Formula  Symmetry  Case  Method  Remark  Result
C4H8N10O8  P-1, No. 2  biaxially strained by +3% in the (001) plane  r²SCAN+D3(BJ)  -  maximum first-shell bond length around hydrogen 1.037 Å; strain along the (001) plane normal -3.116 %
LiGdS2  R-3m, No. 166  -  r²SCAN  -  net magnetization 1.75 μB per atom
Al2Se3  Pna21, No. 33  -1.6% uniaxial strain parallel to [100]  r²SCAN  -  hole eff. mass (directional harmonic avg.) 0.409 m0; E_strain 1.682 meV/atom; uniaxial tensile stress (negative in compression) -1.412 GPa
Rh8HfCd3  P3m1, No. 156  -  HSE06  -  volume 15.9 A^3/atom
ordered PbCdS1.5Se0.5  R3m, No. 160  -  PBEsol  -  density ρ 7.280 g cm⁻³; average nearest-neighbor distance ⟨dNN⟩ 2.794 Å; lattice parameter along the a axis 4.038 Å; c 39.46 Å; average nearest-neighbor distance at the 6-coordinate Cd site 2.757 Å
AuIr5  Cmmm, No. 65  -  AM05  -  DOS within ~0.2 eV of EF 1.303 states/eV per atom
FeGa  Pm-3m, No. 221  -  PBEsol  -  ΘD (elastic) 467.7 K
W2Nb2CN2  P1, No. 1  -  optB88-vdW  doubtful: it includes the strain energy of another functional's geometry  E − E(Imm2 ordering) -16.30 meV/atom
MnLa2CdO6  R-3, No. 148  -  MACE-MPA-0 (machine-learned potential)  -  volume 13.3 A^3/atom
C10H10O4S2  P-1, No. 2  under an applied pressure of 4 GPa  r²SCAN+D3(BJ)  -  hole eff. mass (directional harmonic avg.) 1.153 m0
C8H7SbTe2  P21  -1% biaxial strain in the (001) plane  rVV10  -  E_strain 0.360 meV/atom; average of the two in-plane principal stresses (tension taken as positive) -0.408 GPa
KCN  Cc  -  PBEsol  -  volume 22.1 A^3/atom
GeBi2Sb2S7  P-3m1, No. 164  -  r²SCAN+rVV10  without LO-TO splitting  highest Γ-point phonon frequency 282 cm⁻¹
Sn8Pt3Pd  Pm-3m, No. 221  -  TM  doubtful  optical constant n at 589 nm 2.852; optical constant n at 193 nm 0.931
Ti3TaC2Ge2  Pmm2, No. 25  -1.6% uniaxial strain parallel to [001]  r²SCAN  doubtful: the average over energy may be far from the value at the Fermi level itself, and can even change the other way  DOS within ~0.2 eV of EF 0.539 states/eV per atom
Mg2Al2FeS6  C2/m  -  HSE06  -  maximum local spin moment 3.553 μB